transition-state theory on r²SCAN+rVV10 (no better than guessing on published processes) gives the initial uptake of tricarbonyl(2,3-dimethylbutadiene)ruthenium after the inhibitor bis(dimethylamino)dimethylsilane (100 Pa; a layer with a one-molecule gap in each cell wherever it stays) on bare TiN(100) versus amorphous Si3N4 with 4.3 NH2 and 4.3 NH per nm² (precursor at 10 Pa) (remark: this method missed its lab check on sticking probabilities; first steps on ideal surfaces, not a film's selectivity; one patch of a glass that a learned potential made; the slab has a lower form; this approach missed its lab check on selectivity; uptake on TiN(100) is rough) a log₁₀ of the uptake selectivity ratio, TiN(100) over Si3N4, at 350 °C of 12.9.